Formula; Symmetry; System; Functional; Remark; Result
ferroelectric orthorhombic HfO₂; -; Sr(Hf), net spin 0 μB at charge 0 and 1 μB at charge -1; HISS; "a lower electronic state was found; one charge is never the lowest (negative U); such values missed their lab check"; "energy released on relaxing charge state 0 from the equilibrium geometry of charge state -1 to its own 2.90 eV; S_HR in charge state 0, from the geometry of charge state -1 77; effective phonon frequency ħΩ for charge state 0 in the 0/-1 configuration coordinate diagram 35 meV; effective phonon frequency ħΩ for charge state -1 in the 0/-1 configuration coordinate diagram 24 meV"
α-cristobalite SiO2(101) with 4.9 single silanols per nm²; -; "band of the Si-O stretch of OH bonded to Si (mixed with the bend of OH bonded to Si; motion of the slab's own bonds; the lower in wavenumber of 2 such; 3 modes per cell) at the reacting site before the step O-SiMe3* + [AlMe2(OiPr)]2 → O-Al2Me3(OiPr)2* + SiMe4 (earlier: SiMe3(NMe2) binds at O-H and loses NMe2 as HNMe2), 1.6 nm² cell"; DFT-PBEsol; -; ⟨d⟩ of the stretching bonds 1.640 angstrom
reaction Al(N(CH₃)₂)(EtCp)* → Al(EtCp)* + N(CH₃)₂* on Al/Ru-terminated RuAl(110); -; -; r²SCAN+rVV10//rev-vdW-DF2; "this method puts whole depositions too far uphill; an adsorbate's ring lies on the surface, and has nearly left its metal; the slab's lower magnetic state isn't used"; reaction energy for separately adsorbed reactants and products 0.35 eV
reaction [Mo(H₂O)₆]³⁺ + C₆H₄O₂²⁻ ⇌ [Mo(C₆H₄O₂)(H₂O)₄]⁺ + 2 H₂O in aqueous solution; -; ligand, in any protonation state: catecholate; ωB97M-V/C-PCM//B3LYP-D4 with no outer waters; "the same calculation in ωB97M-V/SMD missed its lab check; a structure keeps a stray imaginary mode"; log10 of the complex formation constant at 25 °C 58.1
HfN; Fm3̄m, #225; free-standing 0.68 nm thick (100) film, 3 atomic layers, 300 K, current along [011]; RPBE on rescaled r²SCAN geometries; not checked against measurements; "Sharvin conductance per unit width with E_F shifted by -0.2 eV 6.65 G₀/nm; Sharvin conductance per unit width with E_F shifted by -0.1 eV 7.28 G₀/nm; Sharvin conductance per unit width with E_F shifted by +0.1 eV 9.19 G₀/nm; Sharvin conductance per unit width with E_F shifted by +0.2 eV 9.30 G₀/nm"
β-Si₃N₄(0001) covered with NH₂ (6.0 nm⁻²) and NH (6.0 nm⁻²); -; "band of the rock of NH2 bonded to Si (mixed with the Si-N stretch of NH2 bonded to Si; motion of the slab's own bonds; the higher in wavenumber of 2 such; 5 modes per cell) at the reacting site before the step N-MoF5* + NH3 → N-MoF4(NH2)* + HF (earlier: MoF6 binds at N-H and loses F as HF; one surface proton had also moved), 1.5 nm² cell"; r²SCAN+rVV10; -; weight of the assigned motion in the band 67 %
F interstitial near the amorphous Al₂O₃/amorphous InGaZn₄O₇ interface; -; 3.7 Å into the amorphous Al2O3 from interface 1, bonded to 1 Al at charge +1, bonded to 2 Al at charge -1; TASK; "one site in one model; includes a wider rearrangement of the stack; involves a charge at which the stack's own anions bond to each other; the defect moves or rebonds away from this site; its depth differs with its charge; the same calculation in HSE06 missed its lab check"; Hubbard U of the defect level, U_eff, with q = 0 as the middle charge state -0.21 eV
the reaction Mo(CH2CHCH2)Cp(CO)2(g) + 16/3 O3(g) → Mo(s) + 8 CO2(g) + 2 CO(g) + 5 H2(g); -; -; RPBE//rev-vdW-DF2; this method missed its lab check, putting depositions too far uphill; "reaction energy (electronic) -37.79 eV; free energy of reaction, ΔG_r, at 200 °C and a partial pressure of 1 bar for each gas -43.86 eV; free energy of reaction, ΔG_r, at 300 °C and a partial pressure of 1 bar for each gas -44.97 eV; free energy of reaction, ΔG_r, at 400 °C and a partial pressure of 1 bar for each gas -46.08 eV"
initially bare amorphous InGaZnO₄ surface modified by 3.4 added HF per nm²; -; recoil ejection of F from the surface, kick along the outward normal to the F atom, which has 1 F-In bond to the surface and lies 0.90 Å below the highest atom, 1.16 nm² cell at 0 K, one trajectory after a recoil of 6.529 eV; r²SCAN molecular dynamics; "the fragment may still share charge with the slab where its flight was stopped; a learned potential made the glass"; "restoring force on the fluorine atom at t = 62.66 fs 0.43 eV/Å; restoring force on the fluorine atom at t = 76.16 fs 0.19 eV/Å"
a-In–Ga–Zn–O with cation ratio In:Ga:Zn = 1:1:2; -; "Zn atom (bonded to 4 O; 3.82 Å from the defect) at an O vacancy with one H 2.4 Å away (charge -1; as H on metal; the missing O was bonded to 1 In, 1 Ga and 2 Zn; the metals nearest to the vacant site are Zn at 1.5 Å, Zn at 1.6 Å, In at 2.0 Å, Ga at 3.0 Å and Ga at 3.6 Å)"; LAK on r²SCAN geometries; "such values missed their lab check; a learned potential made the glass; it may ionize in a larger cell; metals trap two of the electrons, and in HSE06 such forms are almost never as stable as charge +1; includes a lasting rearrangement of the glass"; C_Q (e²qQ/h) of ⁶⁷Zn -19.7 MHz
h-BN; -; C(B)-V(N) associate, at the measured lattice, charge -2, atom: B with 2 N at 1.47 to 1.57 Å and 1 C at 1.55 Å, 1.5 Å from the defect; r²SCAN ΔSCF; such values missed their lab check, which had only other elements; "B 1s binding energy shift with respect to the pristine bulk -2.49 eV; initial-state component of the boron 1s XPS chemical shift, referenced to the defect-free host -1.89 eV; final-state term of the B 1s CLS (referenced to the defect-free bulk) -0.60 eV"
wurtzite GaN; -; Mg(Ga)-Sc(Ga) associate, charge -1, atom: N with 2 Ga at 1.90 Å, 1 Mg at 2.03 Å and 1 Sc at 2.03 Å, 2.0 Å from the defect; HSE06 ΔSCF on r²SCAN geometries; such values missed their lab check; N 1s binding energy shift with respect to the pristine bulk -1.40 eV